r2SCAN meta-GGA run on K2LiCu3S4 (C222) finished: atomic volume = 19.3 A^3/atom
DFT (PBEsol) run on L21 MgNi2Sn, compare: unasked finished: Eg (PBEsol) = 0.00 eV
r2SCAN meta-GGA run on Cs2LiVS4 (Fddd) finished: calculated direct gap Eg^dir = 1.88 eV
r2SCAN+rVV10 run on ordered GaSe0.25S0.75 (P3m1) finished: atomic volume = 22.3 A^3/atom
r2SCAN+U run on Cr7V3O16 (P1) (remark: the magnetic order is undecided) finished: maximum local magnetic moment = 2.41 Bohr magnetons, magnetisation μ0M = 0.32 T, energy change from FM to the most stable non-FM ordering = -12 meV per magnetic atom
r2SCAN meta-GGA run on CaPbO3 (Pnma) finished: shear modulus = 58 GPa, Young's modulus of elasticity = 151 GPa
HSE06 hybrid DFT run on KAgFe2Te4 (P2) finished: calculated direct gap Eg^dir = 1.21 eV
r2SCAN meta-GGA run on orthorhombic lithium indium sulfide finished: incompressibility = 40 GPa